{"formula": "Pb4SSe2Te", "sg": "R3m", "case": "(11-20)-plane biaxial strain: +3%, cell clamped out of plane", "xc": "hybrid DFT (HSE06)", "calculated E_gap [eV]": 1.07}
{"formula": "NaAu3SnTe4", "sg": "P-43m", "xc": "hybrid DFT (HSE06)", "remark": "doubtful", "density of states within about 0.2 eV of the Fermi energy [states/eV per atom]": 0.245}
{"formula": "Ga3Al2AsSb4", "sg": "R3m", "xc": "DFT (r2SCAN)", "a-axis lattice constant [Å]": 4.290, "unit-cell edge length c [Å]": 52.53, "mass per unit volume [g/cm3]": 4.909, "mean NN distance [Å]": 2.599, "minimum distance from As to its nearest neighbors [Å]": 2.458, "maximum distance from As to its first-shell neighbors [Å]": 2.580}
{"formula": "TiWMoIr", "sg": "F-43m", "xc": "DFT (LDA)", "formation energy per atom [eV per atom]": -0.33}
{"formula": "Ag4LaY", "sg": "F-43m", "xc": "PET-OMAD-S (machine-learned potential)", "lowest zone-centre optic mode frequency (negative when imaginary) [cm⁻¹]": 55.50}
{"formula": "Ca2CuSi", "sg": "Fm-3m", "xc": "hybrid DFT (HSE06)", "bulk modulus [GPa]": 47}
{"formula": "NaLiSrSiO4", "sg": "I-4", "xc": "DFT-PBEsol", "average volume per atom [Å^3/atom]": 11.9}
{"formula": "NbRh", "sg": "P2/m", "xc": "DFT (r2SCAN)", "a-axis lattice constant [Å]": 4.868, "length of lattice vector b [Å]": 2.839, "unit-cell edge length c [Å]": 7.024, "mass per unit volume [g/cm3]": 10.37, "mean NN distance [Å]": 2.739, "angle between the a and c axes of the conventional cell [deg]": 104.3}